Calculated properties

| Crystal | Symmetry | Case | Theory | Remark | Result |
|---|---|---|---|---|---|
| As2HgP2Zn | C2 | ordered C2 structure with 83% unlike-atom pairs | WC | doubtful: it includes the strain energy of another functional's geometry | energy relative to the C2 order with 67% unlike pairs 15.79 meV/atom |
| Ba7Cd2Li2O40P12 | P-1 | - | PBEsol | - | bulk modulus 39 GPa |
| Pd2AlPb | P21/c | - | PET-MAD-S 1.6 (machine-learned potential) | - | formation energy -0.51 eV/atom |
| CaFeO6Si2 hedenbergite | - | nonmagnetic calculation | LAK | doubtful: it includes the strain energy of another functional's geometry | energy relative to the ferromagnetic start 1170 meV per Fe atom |